Computed values

Formula & Space group & System & Functional & Remark & Calculated electronic band gap [eV] \\
\hline
pyrochlore Y2Hf2O7 & Fd-3m & - & HSE06@PBE & - & 4.97 \\
ilmenite (FeTiO$_3$) & - & (10-11) surface plane, 8.3-Å-thick slab & HSEsol & - & 1.77 \\
NaTl-type CdLi(111) & Fd-3m & 11.5-Å-thick slab & BLYP & - & 0.00 \\
η-Sn$_4$Au(001) & Ccce & 6.7-Å-thick slab & revPBE & - & 0.00 \\
ordered Mg$_{0.2}$Cd$_{0.2}$Hg$_{0.6}$S & Imm2 & - & PBE0 & - & 1.98 \\
4H-Ge(0001) & - & H-terminated 13.3 Å slab & PW91 & doubtful: the gap is so narrow that the bands may be crossed or inverted & 0.08 \\
natisite-type TiLi$_2$SiO$_5$ & - & - & PBEsol & - & 3.34 \\
Ca$_2$NI & R-3m & - & HSE06@PBE & - & 3.51 \\